Calculated properties

When (cyclopentadienyl)tris(dimethylamido)hafnium adsorbed on a full inhibitor layer of butanethiol (bound by BuSH → C4H9S* + ½ H2; 6.1 per nm²), less one molecule per cell, on clean copper (111) surface (1.48 nm² cell, gas at 10 Pa) is calculated with transition-state theory on r2SCAN+rVV10 (remark: not checked against measurements; with estimated vibrations), the log10 of the equilibrium fractional coverage by the intact molecule, ignoring reactions (250 °C) is -8.7. When a Cl atom (bonded to Al, and to Ru of the surface; one of 2 alike) of intact adsorbed AlMeCl2 on bare RuAl(110) (coverage 1.00 per nm²) is calculated with r2SCAN ΔSCF on r2SCAN+rVV10 geometries (remark: its lab check passed, but had no case like this; at best metastable, as a reacted form is lower), the core-level Cl 2p3/2 binding energy (from the Fermi level, calibrated to one measured line) is 198.75 eV. When amorphous MgAl2O4 with one added Mg atom (Fermi level at mid-gap) is calculated with DD-PBE0 on r2SCAN geometries (remark: not checked against measurements; a learned potential made the glass), the most stable charge state is 2 e. We ran r2SCAN+rVV10//rev-vdW-DF2 on CH3CH2CH2/NiSi(010) (Ni/Si-terminated, axis convention b < a < c) (remark: the same calculation in rev-vdW-DF2 missed its lab check) and found that its formation energy (against CH4(g) and H2(g)) is 0.92 eV. When Gd-doped wurtzite AlN with Gd on 16.7% of cation sites ((0001) film at 0% biaxial strain, one quasi-random Al40Gd8N48 cell) is calculated with r2SCAN+rVV10, the volume per cation site is 23.03 Å³, the c/a ratio is 1.582, the mean internal parameter u is 0.3852 and the mean in-plane stress (positive if tensile) is 0.0 GPa. When the aqueous conversion of [Cu(C3H6NO2)(H2O)] (T-shaped, singlet, ligand bound by 1 amine N and 1 carboxyl O) to [Cu(C3H6NO2)(H2O)2] (T-shaped, singlet, ligand bound by 1 amine N) (balanced by liquid water; ligand, in any protonation state: β-alaninate) is calculated with ωB97M-V/SMD//B3LYP-D4 with no outer waters (remark: not checked against measurements), the standard Gibbs energy change at 25 °C is 13.3 kJ/mol. When the band of the C-H stretch of CH bonded to three C (one mode per cell) at the reacting site before the step C-H* + HfCl4 → C-HfCl3* + HCl on H-terminated diamond(111) (one H per surface C atom) (0.9 nm² cell) is calculated with rev-vdW-DF2, the mean length of the stretching bonds is 1.115 Å. We ran PBE0-D3(BJ)//ωB97X-D3(BJ) on the gas-phase dissociative electron attachment e⁻ + Rh(iPr-amd) → Rh⁻ + iPr-amd (iPr-amd: N,N'-diisopropylacetamidinato) (remark: not checked against measurements; a ground state's spin is unsure; an atom's spin-orbit lowering may be too small) and found that its thermochemical threshold energy at 0 K is 1.98 eV. We ran r2SCAN+rVV10 on H2S adsorbed on hydroxylated monoclinic HfO2(-111), with 2.3 terminal OH, 2.3 bridging OH and 2.3 H2O per nm² (coverage 0.76 per nm², intact) (remark: at best metastable, as a reacted form is lower in r2SCAN+rVV10) and found that its shortest bond from adsorbate S to surface Hf is 2.88 Å, its shortest hydrogen bond (S-H···O, from the adsorbate's H to the acceptor) is 2.18 Å and its largest change in S-H bond length on adsorption is 0.007 Å. We ran harmonic transition-state theory on RPBE//rev-vdW-DF2 on the reaction CHCHC* → C2H2* + C* on Si-terminated C54-TiSi2(111) (remark: the surface itself rearranges; the saddle has no imaginary mode on a rigid slab) and found that its log10 of the backward rate constant in s⁻¹ (300 °C, per site at unit coverages) is 1.4. We ran PBEsol ΔSCF on r2SCAN+rVV10 geometries on a surface Si atom (bonded to Br and 3 Si; 2.1 Å below the surface's top heavy atom; one of 8 alike) of bromine-passivated Si(100)-2×1 surface with a single Br on every dimer atom (remark: its lab check passed, but had no case like this) and found that its core-level Si 2p3/2 binding energy (from the vacuum level, calibrated to one measured line) is 105.45 eV and its core-level Si 2p3/2 binding-energy shift (relative to the substrate's own line) is 0.70 eV. When solid Gd(C12H22NO2)3 (C12H22NO2 has SMILES CCC(C=C([O-])C(C)(C)C)=NCCOC) (molecular crystal, space group P-1, 2 formula units per primitive cell, hypothetical packing copied from the Nd analogue) is calculated with rev-vdW-DF2, the mean Gd-O bond length is 2.435 Å, the mean Gd-N bond length is 2.521 Å, the shortest intermolecular H-H contact is 1.89 Å, the shortest intermolecular C-H contact is 2.68 Å, the shortest intermolecular C-C contact is 3.43 Å and the shortest intermolecular Gd-C contact is 4.07 Å. When Zn-site-doped ZnO (P63mc, [Cd]/([Cd]+[Zn]) = 2.78%, N_Cd = 1.2×10²¹ cm⁻³) (periodic array of neutral dopants, at the undoped r2SCAN lattice, no spin-orbit coupling) is calculated with TASK on r2SCAN geometries (remark: not checked against measurements), the band velocity relative to the undoped band's (corrected for the array's band folding, conduction band, at the level that one electron per dopant would reach) is 0.99, the spectral weight kept by the unfolded band (conduction band, at the level that one electron per dopant would reach) is 98 %, the share of the band on Cd (conduction band, at the level that one electron per dopant would reach) is 3.8 % and the share of the band on the replaced atom before doping (conduction band, at the level that one electron per dopant would reach) is 1.2 %. We ran r2SCAN+rVV10 on the reaction [C5H7O2]* + MoCl5 → Cl* + [C5H7O2]MoCl4* at a full inhibitor layer of acetylacetone (enol) (bound by Hacac + OH* → C5H7O2* + H2O; 3.6 per nm²), less one molecule per cell, on OH-terminated amorphous Al2O3 (7.2 OH nm⁻²) (1.11 nm² cell) (remark: not checked against measurements; an unconfirmed saddle; one patch of a glass that a learned potential made; the slab has a lower form) and found that its transition-state energy (relative to the separated reactants) is 0.85 eV and its activation barrier (from the adsorbed state) is 1.60 eV. When a hydrogen adatom on ruthenium (0001) is calculated with transition-state theory on PBEsol with r2SCAN+rVV10's prefactor (remark: the same calculation in r2SCAN+rVV10 missed its lab check on barriers), the rate per path of hopping in the easiest direction (25 °C) is 4.5e+10 s⁻¹, the rate per path of hopping in the easiest direction (100 °C) is 1.4e+11 s⁻¹ and the rate per path of hopping in the easiest direction (250 °C) is 5.6e+11 s⁻¹. When an H atom (neighbours Zn at 1.75 Å (which has 3 O), In at 2.11 Å (5 O), Zn at 2.20 Å (4 O); nearest O at 2.74 and 2.93 Å) at an O vacancy holding one H (charge 0; as H on metal; the missing O was bonded to 1 In and 3 Zn; nearest metals Zn at 1.9 Å, Zn at 2.2 Å, In at 2.2 Å, Zn at 2.4 Å and Zn at 3.2 Å) in amorphous In-Ga-Zn oxide (In:Ga:Zn = 2:1:3) is calculated with r2SCAN (remark: not checked against measurements; a learned potential made the glass; it may ionize in a larger cell; this form is never the stable one in HSE06), the isotropic ¹H hyperfine coupling is 15.7 MHz, the principal ¹H hyperfine value (smallest in size) is 14.5 MHz, the principal ¹H hyperfine value (middle in size) is 14.7 MHz and the principal ¹H hyperfine value (largest in size) is 17.9 MHz. When the aqueous oxidation of the Si-Si bond of Si(SiH3)(OH)2-SiH3 (a cluster model of silicon) by H2O2 with HF (3 further explicit waters, etchant at 1 mol/L, its parts already together, an alternative to the lowest path found, multistep oxidation) is calculated with ωB97M-V/C-PCM//B3LYP-D4 (remark: this method missed its lab check), the Gibbs energy barrier at 25 °C (largest rise from the reactants or any minimum reached first) is 90.8 kJ/mol. When a Zn atom (bonded to 4 O; 3.97 Å from the defect) at interstitial H (charge +1; as a hydroxyl; nearest metals Zn at 2.3 Å, Zn at 2.5 Å, Zn at 2.5 Å, In at 2.6 Å and Ga at 2.7 Å) in amorphous indium gallium zinc oxide with an atomic ratio of In:Ga:Zn = 1:1:4 is calculated with r2SCAN (remark: such values missed their lab check; a learned potential made the glass; the sign means little, as η is near 1), the quadrupole coupling C_Q of ⁶⁷Zn is -14.8 MHz and the field-gradient asymmetry η is 0.93. When substitutional N at the O site in a-InGaZnO with In:Ga:Zn = 3:1:1 (charge -1, as a nitride ion, with N bonded to Zn at 1.96 Å, In at 2.09 Å, In at 2.09 Å, In at 2.25 Å) is calculated with r2SCAN (remark: a learned potential made the glass), the highest harmonic wavenumber of the defect's atoms, with the host held is 671 cm-1 and the Bader charge of that N is -1.54 e. When an O atom (bonded to 1 In, 1 Ga and 2 Zn at 1.83 to 2.22 Å) in amorphous In-Ga-Zn oxide (In:Ga:Zn = 2:1:1) (defect-free, quenched sample 7) is calculated with r2SCAN (remark: such values missed their lab check; a learned potential made the glass), the quadrupole coupling C_Q of ¹⁷O is 2.05 MHz and the field-gradient asymmetry η is 0.48. We ran HSE06 ΔSCF on r2SCAN+rVV10 geometries on a C atom (in CH3O3S; bonded to 3 H and S) of reacted MeSO3H (split into CH3O3S (on Si) and H (on N)) on amorphous Si3N4 surface with 4.3 NH2 and 4.3 NH groups per nm² (coverage 0.86 per nm²) (remark: its lab check passed, but had no case like this; one small patch, and a learned potential made the glass; the surface is metastable, as it has a lower form; other products may be lower) and found that its core-level C 1s binding energy (from the vacuum level of the adsorbate-free surface, calibrated to one measured line) is 290.79 eV. We ran r2SCAN+rVV10+SOC on Ti adatom on free-standing monolayer h-BN (remark: the conduction band edge is a weakly bound state; such values missed their lab check) and found that its transition level below conduction band (+2/+1) is 6.84 eV and its transition level below conduction band (+1/0) is 3.37 eV. We ran optB88-vdW//rev-vdW-DF2 on the reaction CH3NH* → CH3N* + H* on Ir(111) (remark: not checked against measurements) and found that its reaction energy (each species adsorbed separately) is -0.43 eV. We ran RPBE on r2SCAN geometries on the deformation-type intrinsic stacking fault (I2) on (0001) in Os (space group #194) (under 2% tensile biaxial strain in the plane) (remark: not checked against measurements) and found that its fault energy is 811 mJ/m². When the ligand-exchange equilibrium [Sn(OH)4(H2O)2] + NH3 ⇌ [Sn(NH3)(OH)4(H2O)] + H2O in water is calculated with PBE0-D3(BJ)/SMD//B3LYP-D4 with no outer waters (remark: not checked against measurements, and ωB97M-V/SMD's mean absolute error on binding constants is 8.1 log units), the log10 of the equilibrium constant at 25 °C is 6.2. When the anti-phase boundary on the (110) plane in AsGa (space group #216) (after sliding sideways from the ideal structure, repeated every 30 Å) is calculated with TASK on r2SCAN geometries (remark: not checked against measurements), the calculated band gap without the fault is 1.666 eV. We ran r2SCAN on Ge incorporated on the Sc sublattice (Ge_Sc) in ordered Sc0.125Al0.875N (space group #8) (an ordered alloy) (remark: this charge state isn't settled) and found that its Bader charge of the Ge atom (defect charge +1) is 2.07 e and its Bader charge of the Ge atom (defect charge -1) is 1.00 e. We ran RPBE on rescaled rev-vdW-DF2 geometries on a single Ti-for-Ir substitution 3.5 Å under the terminating Si plane of IrSi(011) (axes b < a < c) (remark: the same calculation in rev-vdW-DF2 missed its lab check on pure metals) and found that its substitution energy (Ti taken from solid Ti, Ir returned to solid Ir) is -0.03 eV. When N on O's site next to Zn on Ga's site in InGaZnO4 (space group P2/m) (Ga and Zn ordered in rows, charge +3, spin 1/2, on the O site with 1 Ga and 3 In at a mean 2.15 Å, about C1 symmetry, nucleus: O with 1 N at 1.35 Å and 3 Zn at 2.07 to 2.19 Å, 1.35 Å from the atom with the most spin) is calculated with HSE06, the isotropic ¹⁷O hyperfine coupling a is -14.0 MHz, the axial ¹⁷O hyperfine coupling b (A∥ = a + 2b) is -22.6 MHz, the quadrupole coupling eQVzz/h of ¹⁷O is -11.5 MHz, the field-gradient asymmetry η is 0.22, the net spin on the atom (in its Voronoi cell) is 0.116 electrons and the net s spin on the atom (in its PAW sphere) is 0.002 electrons. We ran ωB97M-V//r2SCAN+rVV10 on the reaction Zn* + 2 F* + CO(g) → Zn vacancy + ZnF2(CO)(g) at a top Zn atom (originally bonded to 4 F and 1 O) on (10-10) surface of fluorinated wurtzite-type ZnO, 11.9 F atoms/nm² (1.34 nm² cell) (remark: not checked against measurements; the surface is metastable, as it has a lower form) and found that its overall reaction energy per atom removed is 2.46 eV. When an O atom (neighbours Ga at 1.81 Å (which has 4 O), Ga at 1.90 Å (6 O), In at 2.02 Å (5 O); 2.5 Å from the defect) at an O vacancy holding one H (charge +1; as H on metal; the missing O was bonded to 2 In and 2 Ga; nearest metals Ga at 1.8 Å, Ga at 2.2 Å, In at 2.3 Å, In at 2.7 Å and Ga at 3.5 Å) in amorphous In-Ga oxide (In:Ga = 1:2) is calculated with HSE06 ΔSCF on r2SCAN geometries (remark: not checked against measurements; a learned potential made the glass; includes a lasting rearrangement of the glass; without the cell's charged background, about 0.2 eV higher per unit of positive charge), the core-level O 1s binding-energy shift (relative to its element's mean in the defect-free film) is -0.08 eV. We ran r2SCAN+rVV10 on the removal of one surface atom as Ni(g) on Ni(100) slab, initially bare, with N surface coverage of 8.3 atoms per square nanometre (0.96 nm² cell) (remark: not checked against measurements; an upper bound; its electronic state is in doubt) and found that its removal energy (at the easiest site found, with any ligands taken from the surface) is 5.76 eV.